Calculated properties

r2SCAN meta-GGA gives KTb(SeO4)2 (P-3) a DOS effective mass md* of the conduction band of 0.60 m_0, an effective conduction band density of states (300 K) of 1.2e+19 cm⁻³, a CB1–CB2 separation of 1.31 eV, a mh of 11 m_0, a hole DOS effective mass of 17 m_0 and an effective density of states in the valence band at room temperature of 1.7e+21 cm⁻³.

r2SCAN meta-GGA predicts that FrNa2F3 (I4/mmm) has a DOS effective mass md* of the conduction band of 0.43 m_0, an effective conduction band density of states (300 K) of 7e+18 cm⁻³, a CB1–CB2 separation of 1.86 eV, a mh of 2.0 m_0, a hole DOS effective mass of 10 m_0 and an effective density of states in the valence band at room temperature of 7.9e+20 cm⁻³.

r2SCAN+rVV10 gives elpasolite Cs2NaLaBr6 (Fm-3m) a DOS effective mass md* of the conduction band of 28 m_0, an effective conduction band density of states (300 K) of 3.8e+21 cm⁻³, a CB1–CB2 separation of 0.07 eV, a mh of 1.9 m_0, a hole DOS effective mass of 7.5 m_0 and an effective density of states in the valence band at room temperature of 5.1e+20 cm⁻³.

r2SCAN meta-GGA predicts that MnSe (manganese selenide) (R-3m) has a DOS effective mass md* of the conduction band of 3.1 m_0, an effective conduction band density of states (300 K) of 1.4e+20 cm⁻³, a CB1–CB2 separation within the CBM spin channel of 0.11 eV, a mh of 0.49 m_0, a hole DOS effective mass of 0.83 m_0 and an effective density of states in the valence band at room temperature of 1.9e+19 cm⁻³.

r2SCAN meta-GGA gives beta-Na2CuP2O7 a DOS effective mass md* of the conduction band of 26 m_0, an effective conduction band density of states (300 K) of 3.2e+21 cm⁻³, a CB1–CB2 separation within the CBM spin channel of 2.73 eV, a mh of 26 m_0, a hole DOS effective mass of 16 m_0 and an effective density of states in the valence band at room temperature of 1.7e+21 cm⁻³.

r2SCAN+rVV10 gives BaSrAuN (Cmcm) a DOS effective mass md* of the conduction band of 0.63 m_0, an effective conduction band density of states (300 K) of 1.3e+19 cm⁻³, a CB1–CB2 separation of 0.60 eV, a mh of 0.56 m_0, a hole DOS effective mass of 1.4 m_0 and an effective density of states in the valence band at room temperature of 4.3e+19 cm⁻³.

r2SCAN+U gives Na2Co2B12O21 (C2/c) a DOS effective mass md* of the conduction band of 28 m_0, an effective conduction band density of states (300 K) of 3.7e+21 cm⁻³, a CB1–CB2 separation within the CBM spin channel of 0.00 eV, a hole DOS effective mass of 14 m_0, an effective density of states in the valence band at room temperature of 1.3e+21 cm⁻³ and a separation of the two highest valence bands in the VBM spin channel of 0.00 eV.

r2SCAN meta-GGA predicts that Ba2RuF8 (C2/m) has a DOS effective mass md* of the conduction band of 36 m_0, an effective conduction band density of states (300 K) of 5.5e+21 cm⁻³, a CB1–CB2 separation within the CBM spin channel of 0.01 eV, a hole DOS effective mass of 25 m_0, an effective density of states in the valence band at room temperature of 3.1e+21 cm⁻³ and a separation of the two highest valence bands in the VBM spin channel of 0.72 eV.

r2SCAN meta-GGA predicts that Cd6SnO8 (Fm-3m) has a DOS effective mass md* of the conduction band of 0.19 m_0, an effective conduction band density of states (300 K) of 2.1e+18 cm⁻³, a CB1–CB2 separation of 4.17 eV, a mh of 1.1 m_0, a hole DOS effective mass of 3.2 m_0 and an effective density of states in the valence band at room temperature of 1.5e+20 cm⁻³.

r2SCAN+rVV10 predicts that TeSe2 (R-3m) has a DOS effective mass md* of the conduction band of 0.17 m_0, an effective conduction band density of states (300 K) of 1.8e+18 cm⁻³, a CB1–CB2 separation of 0.94 eV, a mh of 0.58 m_0, a hole DOS effective mass of 2.2 m_0 and an effective density of states in the valence band at room temperature of 8.2e+19 cm⁻³.

r2SCAN+U predicts that BaCuFeCmO5 (P4mm) has a DOS effective mass md* of the conduction band of 2.4 m_0, an effective conduction band density of states (300 K) of 9.6e+19 cm⁻³, a CB1–CB2 separation within the CBM spin channel of 1.78 eV, a mh of 2.5 m_0, a hole DOS effective mass of 3.5 m_0 and an effective density of states in the valence band at room temperature of 1.7e+20 cm⁻³.

r2SCAN+rVV10 predicts that ordered Ba0.2Sr0.8Te (I4/mmm) has a DOS effective mass md* of the conduction band of 0.62 m_0, an effective conduction band density of states (300 K) of 1.2e+19 cm⁻³, a CB1–CB2 separation of 0.23 eV, a mh of 0.67 m_0, a hole DOS effective mass of 1.3 m_0 and an effective density of states in the valence band at room temperature of 3.8e+19 cm⁻³.